Relaxed structures from a DFT study of CH3 adsorbed on Si-terminated C54-TiSi2(111) precovered with 4.4 CH3CH(CH3)O per nm²

They can include metastable forms and reference structures, such as a clean host or a free molecule. Learned potentials proposed many of the starting structures, and made any amorphous part.

A slab (C19H45O6Si48Ti24), relaxed in rev-vdW-DF2 with the first 30 atoms held:
142
Lattice="11.8869 0 0 -3.2621 11.4608 0 0 0 25" pbc="T T F"
Si 0.07 2.651 6
Si 6.014 2.651 6
Si 2.945 6.471 6
Si 8.889 6.471 6
Si -0.123 10.292 6
Si 5.82 10.292 6
Si 3.042 1.896 6.934
Si 8.986 1.896 6.934
Si -0.026 5.716 6.934
Si 5.917 5.716 6.934
Si 2.849 9.536 6.934
Si 8.792 9.536 6.934
Ti 5.072 0.384 7.256
Ti 11.016 0.384 7.256
Ti 2.004 4.204 7.256
Ti 7.947 4.204 7.256
Ti -1.065 8.024 7.256
Ti 4.879 8.024 7.256
Ti -0.968 3.448 8.19
Ti 4.975 3.448 8.19
Ti 1.907 7.269 8.19
Ti 7.85 7.269 8.19
Ti -1.162 11.089 8.19
Ti 4.782 11.089 8.19
Si 1.062 1.936 8.512
Si 7.005 1.936 8.512
Si 3.937 5.757 8.512
Si 9.88 5.757 8.512
Si 0.868 9.577 8.512
Si 6.812 9.577 8.512
Si 3.989 1.192 9.45
Si 9.914 1.197 9.429
Si 0.934 5.03 9.45
Si 6.854 5.017 9.435
Si -2.104 8.853 9.441
Si 3.836 8.85 9.468
Si 8.869 3.445 9.679
Si 2.922 3.452 9.738
Si -0.139 7.28 9.71
Si 5.795 7.266 9.723
Si 8.645 11.089 9.696
Si 2.739 11.071 9.759
Si 5.866 2.696 10.541
Si 8.754 6.507 10.497
Si -0.051 2.738 10.553
Si 2.826 6.487 10.559
Si 5.739 10.358 10.659
Si -0.187 10.334 10.797
Ti -1.103 5.017 11.05
Ti 7.759 8.789 11.034
Ti 1.955 1.184 11.052
Ti 7.904 1.22 11.088
Ti 4.867 4.981 11.109
Ti 1.843 8.799 11.174
Ti 7.843 4.219 11.827
Ti -1.219 8 11.896
Ti 4.84 8.08 11.939
Ti 10.859 0.331 11.954
Ti 5.027 0.455 11.967
Ti 1.888 4.228 11.981
Si 3.947 2.723 12.195
Si 9.875 2.739 12.173
Si 0.801 6.53 12.186
Si 6.726 6.491 12.206
Si -2.223 10.283 12.188
Si 3.852 10.396 12.218
Si 0.36 2.231 12.849
Si 9.07 6.287 12.822
Si 3.183 6.419 12.911
Si 6.305 2.565 13.045
Si 6.481 9.38 13.448
Si 1.531 9.534 13.537
O 6.779 11.085 13.732
O 1.062 3.39 13.9
H -1.347 8.417 13.92
C -1.64 9.51 13.868
O 1.186 11.181 13.919
H -0.819 10.061 14.322
H -2.519 9.541 14.53
H 2.125 0.841 14.65
H 9.674 1.431 14.591
O 6.495 2.57 14.733
H 7.635 0.177 14.845
H 4.539 1.522 14.841
H 10.498 4.106 14.836
H 7.324 4.479 14.844
H -0.333 5.532 14.856
O 7.16 8.925 14.919
C 9.767 0.391 14.956
H 1.335 6.957 15.047
O 1.461 9.02 15.098
C 4.214 0.523 15.154
H 4.877 4.659 15.185
H 6.521 6.965 15.17
C 0.687 3.663 15.288
C -0.531 4.568 15.349
H 9.041 7.034 15.269
H -0.006 0.51 15.386
C 2.744 0.587 15.522
C 6.815 3.743 15.503
H 2.265 5.12 15.462
C 5.185 11.428 15.554
H 0.431 2.684 15.729
H 3.615 7.581 15.723
C 7.039 7.759 15.742
C 1.471 7.766 15.788
H 5.184 10.36 15.81
C 10.941 0.298 15.915
H 2.735 3.484 15.944
C 1.917 4.214 15.975
C 5.522 4.352 16.024
H -0.878 11.113 15.975
C 8.43 7.292 16.148
H 2.807 11.282 16.052
H 8.698 2.934 16.214
H -0.649 7.894 16.234
C 5.055 0.1 16.347
H 2.624 1.381 16.276
H -0.81 4.753 16.398
H 7.751 10.76 16.361
H 8.257 0.543 16.47
C 2.815 7.625 16.477
C 7.764 3.345 16.623
H 4.98 3.611 16.634
H 10.815 1.043 16.718
H 5.72 5.234 16.651
H 8.941 8.089 16.711
H 5.243 8.497 16.734
H 8.365 6.402 16.791
C 0.303 7.766 16.765
H 1.34 10.724 16.892
H 5.129 0.967 17.024
H 1.696 4.457 17.027
C 6.237 8.117 16.99
H 2.863 6.713 17.09
H 2.985 8.494 17.132
H 8.016 4.217 17.245
H 7.297 2.585 17.269
H 0.267 6.818 17.321
H 0.414 8.588 17.49
H 6.111 7.234 17.636
H 6.768 8.89 17.569

A slab (C19H45O6Si48Ti24), relaxed in rev-vdW-DF2 with the first 30 atoms held:
142
Lattice="11.8869 0 0 -3.2621 11.4608 0 0 0 25" pbc="T T F"
Si 0.07 2.651 6
Si 6.014 2.651 6
Si 2.945 6.471 6
Si 8.889 6.471 6
Si -0.123 10.292 6
Si 5.82 10.292 6
Si 3.042 1.896 6.934
Si 8.986 1.896 6.934
Si -0.026 5.716 6.934
Si 5.917 5.716 6.934
Si 2.849 9.536 6.934
Si 8.792 9.536 6.934
Ti 5.072 0.384 7.256
Ti 11.016 0.384 7.256
Ti 2.004 4.204 7.256
Ti 7.947 4.204 7.256
Ti -1.065 8.024 7.256
Ti 4.879 8.024 7.256
Ti -0.968 3.448 8.19
Ti 4.975 3.448 8.19
Ti 1.907 7.269 8.19
Ti 7.85 7.269 8.19
Ti -1.162 11.089 8.19
Ti 4.782 11.089 8.19
Si 1.062 1.936 8.512
Si 7.005 1.936 8.512
Si 3.937 5.757 8.512
Si 9.88 5.757 8.512
Si 0.868 9.577 8.512
Si 6.812 9.577 8.512
Si 3.983 1.197 9.446
Si 0.915 5.023 9.446
Si 9.926 1.196 9.452
Si 6.866 5.022 9.452
Si -2.108 8.85 9.46
Si 3.827 8.851 9.453
Si 2.936 3.449 9.699
Si 8.877 3.452 9.706
Si -0.128 7.275 9.723
Si 5.803 7.268 9.73
Si 2.73 11.083 9.747
Si 8.67 11.076 9.743
Si -0.078 2.697 10.539
Si 5.872 2.688 10.544
Si 8.787 6.486 10.531
Si 2.822 6.5 10.582
Si -0.188 10.371 10.685
Si 5.742 10.363 10.681
Ti 1.944 1.211 11.097
Ti 7.892 1.219 11.11
Ti -1.041 4.995 11.136
Ti 4.877 4.98 11.116
Ti 1.829 8.798 11.072
Ti 7.774 8.787 11.092
Ti 1.874 4.203 11.846
Ti 7.827 4.212 11.87
Ti 4.765 8.045 11.912
Ti -1.097 8.06 11.917
Ti 4.952 0.38 11.999
Ti 10.887 0.358 11.998
Si 3.9 2.718 12.173
Si 9.87 2.726 12.194
Si 6.712 6.5 12.234
Si -2.158 10.335 12.175
Si 3.779 10.346 12.19
Si 0.952 6.517 12.265
Si 9.062 6.412 12.879
Si 0.276 2.508 13.047
Si 6.168 2.591 13.069
Si 3.277 6.214 13.097
Si 0.446 9.438 13.449
Si 6.339 9.446 13.428
O 6.716 11.123 13.748
O 0.795 11.118 13.753
H 1.517 0.18 14.604
H 7.47 0.365 14.597
H 3.625 1.442 14.646
H 9.662 1.461 14.654
O 0.388 2.5 14.729
O 6.117 2.661 14.758
H 8.607 3.661 14.85
H 3.553 4.426 14.835
H 1.202 4.402 14.909
C 3.561 5.525 14.866
H 6.224 6.945 14.921
O 6.877 8.911 14.918
C 3.638 0.39 14.98
C 9.602 0.41 14.979
O 0.949 8.916 14.955
H 6.339 4.695 15.073
H 0.697 6.86 15.076
H 4.54 5.849 15.238
H -1.19 4.639 15.316
H -1.548 8.004 15.269
C 8.183 0.077 15.38
C -1.013 11.424 15.393
C 0.717 3.639 15.548
C 6.57 3.744 15.592
H 2.791 5.866 15.569
C 6.483 7.743 15.647
H -1.05 10.356 15.634
H 4.801 10.469 15.597
H 11.623 0.349 15.742
H 5.655 0.514 15.743
C 0.564 7.759 15.712
C 8.069 3.665 15.812
H 8.482 6.949 15.837
H 4.416 8.362 15.869
C 4.66 0.223 16.088
C 10.603 0.177 16.095
C -0.564 4.219 16.117
C -0.892 7.855 16.139
H 2.594 2.777 16.224
H 1.954 0.522 16.29
H 7.926 0.632 16.294
H 8.333 2.75 16.363
H 8.419 4.53 16.392
C 7.665 7.291 16.484
C 5.264 8.06 16.503
H 7.257 10.625 16.505
H 1.415 10.651 16.454
C 1.677 3.21 16.646
H 10.756 3.431 16.635
H -1.204 6.932 16.648
H 2.535 7.712 16.628
H 4.723 3.711 16.74
H -0.339 5.014 16.843
H -1.036 8.689 16.843
H 4.384 0.896 16.916
H 10.401 0.908 16.895
C 5.808 3.676 16.908
C 1.481 7.684 16.925
H 7.373 6.466 17.149
H 4.962 7.176 17.085
H 8.032 8.125 17.103
H 5.49 8.876 17.206
H 1.199 2.461 17.298
H 1.96 4.075 17.264
H 6.052 2.743 17.438
H 1.299 6.756 17.491
H 6.085 4.522 17.556
H 1.289 8.535 17.596

A slab (C19H45O6Si48Ti24), relaxed in rev-vdW-DF2 with the first 30 atoms held:
142
Lattice="11.8869 0 0 -3.2621 11.4608 0 0 0 25" pbc="T T F"
Si 0.07 2.651 6
Si 6.014 2.651 6
Si 2.945 6.471 6
Si 8.889 6.471 6
Si -0.123 10.292 6
Si 5.82 10.292 6
Si 3.042 1.896 6.934
Si 8.986 1.896 6.934
Si -0.026 5.716 6.934
Si 5.917 5.716 6.934
Si 2.849 9.536 6.934
Si 8.792 9.536 6.934
Ti 5.072 0.384 7.256
Ti 11.016 0.384 7.256
Ti 2.004 4.204 7.256
Ti 7.947 4.204 7.256
Ti -1.065 8.024 7.256
Ti 4.879 8.024 7.256
Ti -0.968 3.448 8.19
Ti 4.975 3.448 8.19
Ti 1.907 7.269 8.19
Ti 7.85 7.269 8.19
Ti -1.162 11.089 8.19
Ti 4.782 11.089 8.19
Si 1.062 1.936 8.512
Si 7.005 1.936 8.512
Si 3.937 5.757 8.512
Si 9.88 5.757 8.512
Si 0.868 9.577 8.512
Si 6.812 9.577 8.512
Si 3.987 1.19 9.442
Si 9.931 1.194 9.434
Si 0.926 5.024 9.448
Si -2.117 8.848 9.444
Si 3.808 8.845 9.442
Si 6.851 5.019 9.453
Si 8.86 3.448 9.714
Si 2.929 3.451 9.733
Si -0.134 7.274 9.691
Si 5.801 7.275 9.713
Si 2.719 11.088 9.742
Si 8.676 11.083 9.733
Si 8.736 6.47 10.517
Si -0.03 2.745 10.55
Si 5.884 2.733 10.565
Si 2.814 6.493 10.564
Si -0.182 10.339 10.709
Si 5.733 10.342 10.658
Ti 7.914 1.195 11.046
Ti 1.975 1.187 11.069
Ti -1.103 5.014 11.073
Ti 4.826 5.009 11.134
Ti 1.825 8.775 11.074
Ti 7.763 8.796 11.089
Ti 7.855 4.225 11.941
Ti -1.131 8.046 11.859
Ti 4.745 8.027 11.878
Ti 4.951 0.309 12.012
Ti 10.889 0.32 11.992
Ti 1.925 4.224 11.961
Si 9.905 2.736 12.125
Si 3.966 2.696 12.201
Si 0.882 6.517 12.196
Si 6.715 6.519 12.207
Si -2.172 10.315 12.163
Si 3.793 10.311 12.151
Si 0.365 2.293 12.871
Si 6.346 2.266 12.875
Si 9.067 6.477 12.853
Si 3.184 6.354 13.129
Si 6.368 9.483 13.355
Si 0.161 9.299 13.572
O 6.612 11.213 13.712
O 0.834 10.869 13.829
O 7.117 3.423 13.914
O 1.139 3.456 13.882
H 9.505 1.599 14.466
H -1.277 4.632 14.485
H 1.785 0.62 14.627
H 7.453 0.253 14.745
H 4.138 1.226 14.717
H 5.949 4.955 14.67
O 3.211 6.19 14.827
C 9.58 0.578 14.885
H 1.103 5.205 14.923
H 7.228 7.733 14.93
H 3.782 8.92 14.9
H -0.419 6.83 14.972
C 7.025 8.81 15.01
C 3.863 0.215 15.052
C 6.57 4.132 15.071
C 0.756 4.179 15.103
O 0.345 8.749 15.143
H 8.385 5.303 15.227
H 5.111 6.903 15.231
C -0.742 4.159 15.321
H -2.269 8.431 15.291
H 7.957 9.327 15.266
C 2.401 0.21 15.44
H 11.679 0.725 15.399
H 4.751 2.999 15.423
H 10.772 3.132 15.431
C 8.249 0.22 15.502
C 4.105 6.923 15.693
C -0.335 7.624 15.738
H -1.212 10.66 15.683
C 3.649 8.365 15.842
H 6.308 8.97 15.829
H 2.533 11.09 15.845
C 10.717 0.532 15.893
C 5.726 3.177 15.896
C 7.735 4.688 15.866
H 6.251 2.218 16.006
H 2.595 3.514 16.016
H 5.003 10.687 15.963
H 2.588 8.408 16.108
H -0.984 4.703 16.246
C -1.73 8.039 16.16
C 1.508 11.253 16.195
H 2.272 0.836 16.334
H 8.017 0.954 16.29
C 1.529 3.59 16.268
H 8.335 3.87 16.295
H 7.509 11.024 16.406
H 1.142 2.596 16.533
H 9.591 7.175 16.546
H 1.429 6.693 16.593
H 4.225 8.862 16.638
H 10.556 1.308 16.657
H 7.358 5.318 16.687
H 1.15 10.328 16.662
H 5.556 3.582 16.903
H 4.296 5.145 16.924
C 0.481 7.13 16.921
H -1.692 8.809 16.948
H 4.781 0.592 16.952
C 4.165 6.225 17.046
H 1.429 4.245 17.146
H -0.086 6.367 17.474
H 3.245 6.394 17.624
H 5.009 6.621 17.634
H 0.687 7.962 17.613

A slab (C19H45O6Si48Ti24), relaxed in rev-vdW-DF2 with the first 30 atoms held:
142
Lattice="11.8869 0 0 -3.2621 11.4608 0 0 0 25" pbc="T T F"
Si 0.07 2.651 6
Si 6.014 2.651 6
Si 2.945 6.471 6
Si 8.889 6.471 6
Si -0.123 10.292 6
Si 5.82 10.292 6
Si 3.042 1.896 6.934
Si 8.986 1.896 6.934
Si -0.026 5.716 6.934
Si 5.917 5.716 6.934
Si 2.849 9.536 6.934
Si 8.792 9.536 6.934
Ti 5.072 0.384 7.256
Ti 11.016 0.384 7.256
Ti 2.004 4.204 7.256
Ti 7.947 4.204 7.256
Ti -1.065 8.024 7.256
Ti 4.879 8.024 7.256
Ti -0.968 3.448 8.19
Ti 4.975 3.448 8.19
Ti 1.907 7.269 8.19
Ti 7.85 7.269 8.19
Ti -1.162 11.089 8.19
Ti 4.782 11.089 8.19
Si 1.062 1.936 8.512
Si 7.005 1.936 8.512
Si 3.937 5.757 8.512
Si 9.88 5.757 8.512
Si 0.868 9.577 8.512
Si 6.812 9.577 8.512
Si 3.995 1.2 9.448
Si 9.925 1.179 9.448
Si 3.826 8.848 9.446
Si -2.12 8.851 9.444
Si 0.918 5.024 9.455
Si 6.859 5.022 9.453
Si 8.883 3.438 9.705
Si 2.924 3.455 9.724
Si -0.149 7.277 9.713
Si 5.808 7.272 9.693
Si 2.735 11.079 9.743
Si 8.66 11.085 9.733
Si 5.879 2.707 10.534
Si 2.824 6.459 10.535
Si -0.064 2.725 10.556
Si 8.757 6.514 10.572
Si -0.187 10.346 10.704
Si 5.729 10.352 10.714
Ti 7.753 8.79 11.036
Ti 1.959 1.197 11.063
Ti 7.903 1.211 11.12
Ti -1.102 5.007 11.094
Ti 4.887 4.992 11.143
Ti 1.829 8.767 11.081
Ti 7.861 4.222 11.85
Ti -1.175 8.036 11.9
Ti 4.823 8.051 11.867
Ti 10.88 0.318 11.993
Ti 4.964 0.36 11.97
Ti 1.904 4.215 11.957
Si 3.967 2.707 12.178
Si 9.894 2.729 12.209
Si 0.787 6.51 12.224
Si 6.879 6.534 12.24
Si -2.18 10.326 12.164
Si 3.77 10.343 12.21
Si 0.37 2.288 12.873
Si 3.134 6.471 12.881
Si 6.279 2.493 13.017
Si 9.199 6.28 13.105
Si 6.027 9.347 13.592
Si 0.082 9.446 13.584
O 0.792 11.019 13.746
O 6.776 10.882 13.79
O 1.138 3.423 13.939
H 4.439 1.354 14.601
H -0.001 5.022 14.57
H 10.527 1.148 14.699
O 6.508 2.532 14.696
H 2.047 0.855 14.947
H 8.938 4.498 14.858
C 9.144 5.577 14.895
C 4.15 0.37 14.992
H 4.282 3.967 14.992
C 0.555 4.192 15.041
H 6.691 4.571 15.034
C 10.195 0.168 15.066
H 8.133 0.839 15.147
H 5.611 6.854 15.124
O 6.164 8.855 15.177
O 0.296 9.042 15.186
H 10.628 3.017 15.295
H 2.38 5.335 15.288
H 3.528 8.257 15.27
H -2.976 10.808 15.274
H 2.903 11.127 15.276
H 10.077 5.734 15.449
H 8.326 6.065 15.442
H -0.219 7.056 15.412
H -2.337 8.407 15.415
C 6.344 3.666 15.569
C 2.805 0.516 15.67
C 8.879 0.35 15.789
C 5.567 7.717 15.82
C -0.379 3.331 15.871
C 4.877 3.851 15.91
C 1.689 4.726 15.888
C 8.037 11.019 15.904
C 2.007 11.324 15.882
C -0.274 8 15.986
H -0.787 11.043 16.138
H 0.156 2.442 16.241
C 4.115 8.009 16.167
H 5.224 10.855 16.16
H 2.247 3.893 16.339
C -1.722 8.32 16.323
H 7.712 10.09 16.383
H 1.723 10.409 16.412
H 2.888 1.284 16.456
H 4.497 2.983 16.472
H 4.732 4.75 16.53
H 5.53 0.647 16.608
H 8.249 3.296 16.552
H 3.664 7.121 16.638
H 11.603 0.274 16.685
H 9.05 1.006 16.657
H -0.736 3.904 16.74
H 1.286 5.351 16.696
C 7.192 3.442 16.812
H 7.438 7.253 16.832
H 4.051 8.848 16.878
H -1.776 9.267 16.881
H 9.741 7.53 16.959
H 1.614 7.699 17.023
C 6.381 7.428 17.073
C 0.559 7.888 17.255
H 6.842 2.549 17.353
H 7.119 4.309 17.486
H 5.989 6.541 17.593
H 6.323 8.284 17.765
H 0.492 8.823 17.833
H 0.183 7.07 17.889

A slab (C19H45O6Si48Ti24), relaxed in rev-vdW-DF2 with the first 30 atoms held:
142
Lattice="11.8869 0 0 -3.2621 11.4608 0 0 0 25" pbc="T T F"
Si 0.07 2.651 6
Si 6.014 2.651 6
Si 2.945 6.471 6
Si 8.889 6.471 6
Si -0.123 10.292 6
Si 5.82 10.292 6
Si 3.042 1.896 6.934
Si 8.986 1.896 6.934
Si -0.026 5.716 6.934
Si 5.917 5.716 6.934
Si 2.849 9.536 6.934
Si 8.792 9.536 6.934
Ti 5.072 0.384 7.256
Ti 11.016 0.384 7.256
Ti 2.004 4.204 7.256
Ti 7.947 4.204 7.256
Ti -1.065 8.024 7.256
Ti 4.879 8.024 7.256
Ti -0.968 3.448 8.19
Ti 4.975 3.448 8.19
Ti 1.907 7.269 8.19
Ti 7.85 7.269 8.19
Ti -1.162 11.089 8.19
Ti 4.782 11.089 8.19
Si 1.062 1.936 8.512
Si 7.005 1.936 8.512
Si 3.937 5.757 8.512
Si 9.88 5.757 8.512
Si 0.868 9.577 8.512
Si 6.812 9.577 8.512
Si 9.909 1.196 9.43
Si 0.929 5.03 9.444
Si 6.855 5.018 9.438
Si -2.104 8.856 9.443
Si 3.987 1.187 9.455
Si 3.832 8.856 9.463
Si 2.919 3.445 9.719
Si 8.873 3.452 9.687
Si -0.141 7.283 9.717
Si 5.79 7.266 9.7
Si 8.643 11.092 9.696
Si 2.739 11.078 9.764
Si 5.875 2.696 10.545
Si 2.821 6.486 10.547
Si 8.77 6.512 10.52
Si -0.061 2.722 10.552
Si 5.738 10.371 10.653
Si -0.185 10.334 10.807
Ti 7.75 8.794 11.025
Ti 1.948 1.187 11.063
Ti 7.908 1.228 11.107
Ti -1.087 5.015 11.069
Ti 4.862 4.98 11.112
Ti 1.85 8.798 11.193
Ti 7.837 4.214 11.836
Ti 1.91 4.231 11.943
Ti -1.229 7.996 11.907
Ti 4.827 8.075 11.898
Ti 5.028 0.442 11.981
Ti 10.871 0.353 11.955
Si 6.742 6.5 12.145
Si 3.95 2.707 12.169
Si 9.889 2.76 12.196
Si 0.798 6.524 12.194
Si -2.23 10.292 12.18
Si 3.862 10.39 12.221
Si 0.351 2.325 12.88
Si 9.08 6.261 12.864
Si 3.169 6.443 12.896
Si 6.268 2.594 13.069
Si 6.444 9.413 13.374
Si 1.49 9.478 13.572
O 6.794 11.084 13.732
O 1.253 3.425 13.88
H -1.457 8.405 13.915
C -1.698 9.508 13.868
O 1.178 11.135 13.931
H -0.868 10.024 14.347
H -2.588 9.559 14.515
H 2.107 0.806 14.683
H 9.783 1.408 14.664
H 7.653 0.244 14.811
O 6.355 2.635 14.767
H 8.813 3.668 14.843
H 0.584 5.158 14.752
H 6.798 6.811 14.765
H 4.524 1.479 14.851
O 6.993 8.874 14.867
C 9.796 0.352 14.985
H 6.538 4.69 14.977
C 0.979 4.186 15.094
O 1.373 8.964 15.134
C 4.205 0.48 15.165
H 3.047 4.854 15.166
H -0.573 7.011 15.209
H 1.91 6.977 15.305
H 10.915 3.293 15.39
H 0.01 0.361 15.499
C 2.738 0.538 15.543
C 6.773 3.77 15.549
C 6.786 7.619 15.523
H 4.636 7.817 15.481
C 5.174 11.455 15.539
C 8.271 3.708 15.801
C 2.305 4.36 15.813
H 5.114 10.388 15.797
H 8.895 7.348 15.949
C 1.371 7.745 15.887
C 10.931 0.133 15.97
C -0.049 3.482 15.955
H -0.878 11.06 15.992
H 2.799 11.222 16.047
H 2.702 3.377 16.101
C -0.069 7.315 16.138
C 5.432 7.617 16.215
H 2.627 1.323 16.309
H 0.347 2.529 16.328
H 8.62 4.595 16.35
H 7.684 10.556 16.323
C 5.052 0.053 16.351
H 8.522 2.812 16.39
H 8.249 0.58 16.451
C 7.942 7.421 16.492
H -0.629 8.15 16.587
H 4.903 3.801 16.655
H 2.173 4.961 16.725
H 5.23 6.64 16.68
H 10.795 0.804 16.832
H -0.305 4.111 16.821
H -0.099 6.468 16.841
C 5.983 3.768 16.851
H 1.332 10.684 16.898
H 5.14 0.917 17.026
H 5.402 8.388 17.002
H 3.062 8.489 17.032
H 7.803 6.504 17.082
C 2.096 8 17.204
H 7.999 8.271 17.191
H 6.209 2.859 17.429
H 6.253 4.639 17.468
H 2.275 7.051 17.731
H 1.49 8.643 17.859

A slab (C18H42O6Si48Ti24), relaxed in rev-vdW-DF2 with the first 30 atoms held:
138
Lattice="11.8869 0 0 -3.2621 11.4608 0 0 0 25" pbc="T T F"
Si 0.07 2.651 6
Si 6.014 2.651 6
Si 2.945 6.471 6
Si 8.889 6.471 6
Si -0.123 10.292 6
Si 5.82 10.292 6
Si 3.042 1.896 6.934
Si 8.986 1.896 6.934
Si -0.026 5.716 6.934
Si 5.917 5.716 6.934
Si 2.849 9.536 6.934
Si 8.792 9.536 6.934
Ti 5.072 0.384 7.256
Ti 11.016 0.384 7.256
Ti 2.004 4.204 7.256
Ti 7.947 4.204 7.256
Ti -1.065 8.024 7.256
Ti 4.879 8.024 7.256
Ti -0.968 3.448 8.19
Ti 4.975 3.448 8.19
Ti 1.907 7.269 8.19
Ti 7.85 7.269 8.19
Ti -1.162 11.089 8.19
Ti 4.782 11.089 8.19
Si 1.062 1.936 8.512
Si 7.005 1.936 8.512
Si 3.937 5.757 8.512
Si 9.88 5.757 8.512
Si 0.868 9.577 8.512
Si 6.812 9.577 8.512
Si 3.978 1.194 9.446
Si 9.933 1.206 9.436
Si 3.796 8.838 9.425
Si -2.118 8.854 9.442
Si 0.925 5.022 9.45
Si 6.849 5.018 9.452
Si 2.928 3.455 9.733
Si 8.86 3.453 9.723
Si -0.131 7.274 9.691
Si 5.787 7.277 9.698
Si 2.71 11.097 9.733
Si 8.672 11.09 9.738
Si -0.041 2.742 10.548
Si 8.74 6.466 10.514
Si 5.889 2.724 10.576
Si 2.814 6.496 10.574
Si 5.726 10.364 10.598
Si -0.187 10.338 10.713
Ti 1.964 1.192 11.088
Ti 7.924 1.194 11.078
Ti -1.101 5.016 11.091
Ti 4.827 5.005 11.117
Ti 1.833 8.786 11.063
Ti 7.752 8.793 11.072
Ti 7.846 4.225 11.944
Ti -1.117 8.038 11.853
Ti 4.718 7.976 11.873
Ti 4.937 0.31 12.007
Ti 10.937 0.366 12.001
Ti 1.937 4.239 11.959
Si 3.964 2.699 12.197
Si 9.887 2.724 12.164
Si 0.914 6.54 12.212
Si 6.728 6.513 12.191
Si -2.18 10.311 12.156
Si 3.787 10.333 12.156
Si 9.061 6.497 12.85
Si 6.352 2.249 12.896
Si 0.349 2.378 12.879
Si 6.162 9.784 12.928
Si 3.249 6.295 13.153
Si -0.116 9.382 13.661
O 0.757 10.849 13.85
O 7.088 3.45 13.912
O 1.109 3.521 13.924
O 6.898 11.005 13.912
H 10.509 4.623 14.445
H 1.82 0.712 14.622
H 4.255 1.239 14.624
H 9.186 1.201 14.675
H 5.904 4.979 14.663
H 0.956 5.356 14.819
O 3.368 6.081 14.841
H 2.955 8.793 14.842
C 3.897 0.284 15.032
C 9.647 0.276 15.072
C 6.532 4.163 15.065
C 0.676 4.323 15.082
H -1.204 7.131 15.087
H 8.955 8.962 15.059
H 4.506 10.666 15.136
H 8.331 5.356 15.222
H 4.941 7.384 15.235
C -0.817 4.239 15.309
O -0.267 8.974 15.276
H -0.274 1.124 15.391
H 4.74 2.985 15.393
C 2.465 0.469 15.48
H 10.745 3.207 15.5
C 3.976 7.074 15.691
C -1.149 7.966 15.811
C 3.064 8.281 15.811
C 5.349 10.904 15.797
H 2.59 11.224 15.787
C 5.693 3.206 15.892
C 7.694 4.726 15.859
C 10.833 0.6 15.959
C 9.338 8.539 16
H -1.19 11.042 15.987
H 6.249 2.269 16.053
H 2.548 3.867 16.061
H 2.065 7.964 16.14
C 1.556 11.292 16.146
H 2.436 1.315 16.18
H -1.078 4.843 16.191
H 5.794 9.959 16.151
C 1.475 3.885 16.294
H 8.306 3.91 16.276
H 8.645 7.746 16.325
H 8.003 11.135 16.366
H 3.459 8.998 16.546
H 1.244 10.318 16.539
H 1.147 2.895 16.646
H 7.315 5.343 16.689
H 4.966 11.457 16.669
H 10.516 1.24 16.797
H -2.54 9.326 16.772
H 5.467 3.637 16.877
H 4.782 0.57 16.962
H 4.868 5.565 16.977
H 0.41 6.978 16.968
H 1.316 4.606 17.112
C 4.238 6.457 17.057
C -0.558 7.475 17.125
H 3.29 6.169 17.538
H -1.242 6.759 17.605
H 4.747 7.185 17.708
H -0.407 8.321 17.814
